Computed values

c-In2O3, Ga(In)–Mo(In) center, charge +1, spin 1, on the In site with 6 O at a mean 2.18 Å and the In site with 6 O at a mean 2.19 Å, about C1 symmetry, nucleus: In with 6 O at 2.13 to 2.27 Å, 3.33 Å from the atom with the most spin | hybrid DFT (HSE06) (remark: the isotropic part lacks core polarization) | smallest-magnitude principal value of the ¹¹⁵In hyperfine tensor 85.8 MHz | principal ¹¹⁵In hyperfine coupling constant of intermediate magnitude 86.0 MHz | ¹¹⁵In hyperfine A-tensor eigenvalue with the largest absolute value 89.7 MHz